Calculated properties

Within PET-MAD-S 1.6 (machine-learned potential), GaBP2 (No. 156) (under uniaxial strain of +2% in the [0001] direction) (remark: without LO-TO splitting) is found to have a highest zone-center phonon of 687 cm-1. Ta (No. 225) was studied in BLYP (remark: doubtful: the cell is unstable against strain in DFT), where its elastic constant C11 equals 101.2 GPa, its elastic constant C12 equals 240.6 GPa and its elastic constant C44 equals 35.39 GPa. Sn3GeO4 (No. 8) was studied in MACE-MPA-0 (machine-learned potential) (remark: doubtful: it includes the strain energy of another functional's geometry), where its formation energy equals -1.25 eV/atom. Within PBEsol, Hf3ZrO8 (No. 38) is found to have a volume of 10.9 Å³/atom. Al3NPAs (P3m1) (-1% biaxial strain in the (0001) plane) was studied in r²SCAN, where its energy relative to the unstrained cell equals 2.370 meV/atom and its mean in-plane stress, positive in tension equals -2.130 GPa. Within HSE03, a two-dimensional crystal of HfSe2 (constrained to the HfS2 lattice) is found to have an electron affinity of 4.96 eV. Na2TaAsO6 (R-3) was studied in LDA, where its hole mass (harmonic mean over directions) equals 2.112 m_e. Ta2Nb3N5 (P-6m2) (+1.6% biaxial strain in the (0001) plane) was studied in PET-OMat-S (machine-learned potential), where its volume equals 11.3 Å³/atom. PbAl2HfO6 (No. 44) was studied in HSE06@PBE, where its theoretical band gap equals 4.56 eV. TiTaAlC (No. 186) was studied in optB88-vdW (remark: doubtful: it includes the strain energy of another functional's geometry), where its formation energy equals -0.74 eV/atom. Within PBEsol+D3(BJ), CsLiAu2Cl6 (No. 119) (remark: without LO-TO splitting) is found to have a highest zone-center phonon of 326 cm-1. HfPtSi (No. 216) was studied in PBE, where its formation energy equals -0.98 eV/atom. Within PBEsol, TaNb3S8 (No. 12) (at 5 GPa) is found to have a lattice constant a of 12.30 Å, a lattice constant b of 6.465 Å, a lattice constant c of 5.353 Å, a density of 5.586 g/cm³, a mean distance to the nearest neighbour of 2.405 Å and a mean distance from the S site to its 3 nearest neighbours of 2.415 Å. Within PBE, a two-dimensional crystal of Ga2SeS (biaxial in-plane strain ε = +1%) is found to have a theoretical smallest direct gap of 1.943 eV. A two-dimensional crystal of TeI was studied in PBE+D3, where its hole mass (harmonic mean over directions) equals 1.116 m_e. Within PBE, Cu2HgSiSe4 (No. 82) (ε_biax = -1.6% in the (001) plane) (remark: doubtful) is found to have a strain normal to the (001) plane of 2.042 %. Within PBE+D3(BJ), GeSi2N4 (Pm) is found to have a hole mass (harmonic mean over directions) of 1.162 m_e. Within PET-OMat-S (machine-learned potential), PdNi2Sn (No. 225) is found to have a formation energy of -0.22 eV/atom. HfSnS4 (No. 12) (under uniaxial strain of -1.2% in the [001] direction) was studied in PBE+D3(BJ), where its lattice constant a equals 13.11 Å, its lattice constant b equals 3.633 Å, its lattice constant c equals 6.282 Å, its density equals 5.316 g/cm³, its mean distance to the nearest neighbour equals 2.550 Å and its shortest distance from Hf to its first shell of neighbours equals 2.538 Å. Within PET-OMat-S (machine-learned potential), NbW2C3 (No. 189) (at 10 GPa) is found to have a volume of 10.6 Å³/atom. Within PBE, Sr2LaNbO6 (No. 123) is found to have a density of 5.085 g/cm³, a mean distance to the nearest neighbour of 2.269 Å, a lattice constant a of 4.350 Å, a lattice constant c of 8.680 Å and a mean distance from the La site to its 6 nearest neighbours of 2.264 Å. Within MACE-MPA-0 (machine-learned potential), NaFeSn2O6 (No. 15) (ε_biax = -1.6% in the (001) plane) (remark: not the ground state) is found to have an energy relative to the unstrained cell of 2.116 meV/atom and a mean in-plane stress, positive in tension of -1.466 GPa. HfZrGe2O8 (No. 82) (ε_biax = +3% in the (100) plane) was studied in HSE06@PBE, where its theoretical band gap equals 5.53 eV. Ta2AsP (No. 187) was studied in MACE-MPA-0 (machine-learned potential), where its elastic constant C44 equals 149.5 GPa, its Poisson's ratio (Hill average) equals 0.257, its longitudinal speed of sound in a polycrystal equals 5.353 km/s, its transverse speed of sound in a polycrystal equals 3.063 km/s and its elastic Debye temperature equals 399.6 K.